DFT results

formula; system; theory; remark; result
SiCH3/Mo(110) adsorption system; -; r2SCAN+rVV10//rev-vdW-DF2; the same calculation in rev-vdW-DF2 missed its lab check; formation energy (against CH4(g), SiH4(g) and H2(g)) -1.45 eV
CH2N(CH)CHC* on the Ni-terminated δ-Ni2Si(100) surface (axes b < a < c); -; r2SCAN+rVV10//rev-vdW-DF2; the same calculation in rev-vdW-DF2 missed its lab check; formation energy (against CH4(g), NH3(g) and H2(g)) 6.99 eV
Co/Si-terminated CoSi2(110) with adsorbed Co(CO)(NO); -; RPBE//rev-vdW-DF2; the same calculation in rev-vdW-DF2 missed its lab check; formation energy (against Co(s), CH4(g), H2O(g), NH3(g) and H2(g)) 3.92 eV
OH adsorbed on Co(0001); -; r2SCAN+rVV10//rev-vdW-DF2; the same calculation in rev-vdW-DF2 missed its lab check; formation energy (against H2O(g) and H2(g)) -0.87 eV
AlH2(N(CH3)3) adsorbed on W(110); -; RPBE//rev-vdW-DF2; "the same calculation in rev-vdW-DF2 missed its lab check; some starts fell apart, so it may be short-lived"; formation energy (against Al(s), CH4(g), NH3(g) and H2(g)) 0.92 eV
SiH2OH adsorbed on tetragonal MoSi2(110) with mixed Mo/Si termination; -; rev-vdW-DF2; this method missed its lab check; formation energy (against H2O(g), SiH4(g) and H2(g)) -1.85 eV
substitutional fluorine impurity (F_O) in an amorphous oxide of In and Zn in the atomic ratio 5:1; at an O site originally bonded to In at 2.06 Å, In at 2.13 Å, In at 2.24 Å, Fermi level at the conduction band minimum, against ½F2 and ½O2; HISS; "a learned potential made the glass; not checked against measurements; one site in one model"; "formation energy (charge +1) -1.57 eV; formation energy (charge -1) 1.26 eV"
CFC(O)O/Rh(211) adsorption system; -; RPBE//rev-vdW-DF2; the same calculation in rev-vdW-DF2 missed its lab check; formation energy (against H2O(g), CH4(g), HF(g) and H2(g)) 4.82 eV
interstitial O in amorphous In-Ga oxide (In:Ga = 1:2); at a site where it rests at charge 0 as a peroxide ion, with O bonded to Ga at 1.95 Å, In at 2.18 Å, and O bonded to In at 2.14 Å, In at 2.15 Å, Fermi level at the conduction band minimum, against ½O2; DD-PBE0; "a learned potential made the glass; not checked against measurements, and a related check on crystals missed; one site in one model"; formation energy (charge 0) 0.57 eV
SiCH3* on Co/Si-terminated CoSi(100) precovered with 7.7 O*/nm²; 1.17 nm² cell; RPBE//rev-vdW-DF2; "the same calculation in rev-vdW-DF2 missed its lab check on clean surfaces; the surface itself rearranges; the layer rearranges into a lower form than its reference"; "formation energy (against CH4(g), SiH4(g) and H2(g)) 0.00 eV; change in adsorption energy from the clean surface (positive if weaker) -0.21 eV"
self-trapped holes (a peroxide at charge +2) in amorphous In-Ga-Zn oxide (In:Ga:Zn = 5:1:3); on atoms within a few Å of an O site at the top of the valence band, originally bonded to Zn at 1.89 Å, In at 2.07 Å, In at 2.24 Å, In at 2.24 Å, Fermi level at the conduction band minimum, against the perfect film; HSE06 (relaxed in HSE06); "a learned potential made the glass; not checked against measurements, and a related check on crystals missed; one site in one model; the glass itself moved as HSE06 relaxed it"; "formation energy (charge +2) 2.64 eV; formation energy (charge +1) 1.36 eV"
Al/Ni-terminated NiAl(110) with adsorbed CH3C(C)CH2; -; rev-vdW-DF2; this method missed its lab check; formation energy (against CH4(g) and H2(g)) 4.31 eV
substitutional fluorine impurity (F_O) in an amorphous oxide of Ga and Zn in the atomic ratio 1:5; at an O site originally bonded to Ga at 1.87 Å, Zn at 2.02 Å, Zn at 2.03 Å, Zn at 2.12 Å, Fermi level at the conduction band minimum, against ½F2 and ½O2; DFT-HSE06; "a learned potential made the glass; not checked against measurements; one site in one model; the ion has left its site, so it's more like an interstitial near a neutral vacancy"; formation energy (charge -1) 0.31 eV
O vacancy near the a-HfO2/monolayer-WSe2 interface; 2.0 Å into the amorphous HfO2 from interface 2, at a site bonded to 3 Hf, Fermi level at the VBM of monolayer WSe2, against O2 molecules; HSE06+D3(BJ); "one site in one model; not checked against measurements"; formation energy (charge +1) 4.50 eV
O_i in a-Ga2O3; at a site where it rests at charge 0 as a peroxide ion, with O bonded to Ga at 1.97 Å, Ga at 2.01 Å, and O bonded to Ga at 1.88 Å, Ga at 2.12 Å, Fermi level at the conduction band minimum, against ½O2; DD-PBE0; "a learned potential made the glass; not checked against measurements, and a related check on crystals missed; a single hole may be bound too weakly; one site in one model"; formation energy (charge -1) -0.79 eV
CH3CH(CH2)NC(CH2)N adsorbed on Ni/Si-terminated NiSi(111); -; RPBE//rev-vdW-DF2; the same calculation in rev-vdW-DF2 missed its lab check; formation energy (against CH4(g), NH3(g) and H2(g)) 6.14 eV
Al(CH3CH(CH2)CH3)3Cl(ads) on aluminum/iridium-terminated IrAl(110); -; rev-vdW-DF2; "this method missed its lab check; a bond is so stretched that an adsorbate may be little more than its pieces"; formation energy (against Al(s), CH4(g), HCl(g) and H2(g)) 5.19 eV
CH3CH2O/Ir(111) adsorption system; -; RPBE//rev-vdW-DF2; the same calculation in rev-vdW-DF2 missed its lab check; formation energy (against CH4(g), H2O(g) and H2(g)) 2.64 eV
F_i defect in amorphous In-Zn oxide, cation ratio In:Zn = 1:3; at a site where it rests at charge -1 as a fluoride ion, with F bonded to Zn at 1.96 Å, Zn at 2.31 Å, Fermi level at the conduction band minimum, against ½F2; DFT-HSE06; "a learned potential made the glass; not checked against measurements; one site in one model"; formation energy (charge -1) -2.44 eV
Ta(HF)(NH)F2 adsorbed on the N-terminated (10-11) surface of ε-TaN; -; rev-vdW-DF2; "this method missed its lab check; some starts fell apart, so it may be short-lived"; formation energy (against Ta(s), HF(g), NH3(g) and H2(g)) -5.79 eV
a-InGaZnO (In:Ga:Zn = 1:1:2) with one O atom replaced by Cl; at an O site originally bonded to Ga at 1.88 Å, Zn at 2.02 Å, Zn at 2.07 Å, Zn at 2.08 Å, Fermi level at the conduction band minimum, against ½Cl2 and ½O2; HSE06 (relaxed in HSE06); "a learned potential made the glass; not checked against measurements; one site in one model; may include the glass's own relaxation"; "formation energy (charge +1) 1.86 eV; formation energy (charge -1) 4.04 eV"
AlH(N(CH3)3) adsorbed on Al-terminated θ-CuAl2(001); -; optB88-vdW//rev-vdW-DF2; the same calculation in rev-vdW-DF2 missed its lab check; formation energy (against Al(s), CH4(g), NH3(g) and H2(g)) 1.50 eV
O-vacancy defect near the SiO2/Si(001) interface, structure 2; 2.5 Å into the amorphous SiO2 from interface 1, at a site bonded to 2 Si, Fermi level at the VBM of Si, against O2 molecules; DFT-r2SCAN; "one site in one model; not checked against measurements"; "formation energy (charge +2) 9.12 eV; formation energy (charge +1) 8.37 eV; formation energy (charge 0) 6.00 eV"
single hydrogen atom at an oxygen vacancy site in amorphous In-Ga-Zn oxide, cation ratio In:Ga:Zn = 1:4:1; mean over sites, Fermi level at the conduction band minimum, against ½O2 and ½H2; DFT-r2SCAN; "a learned potential made the glass; not checked against measurements"; formation energy (charge +1) 3.51 eV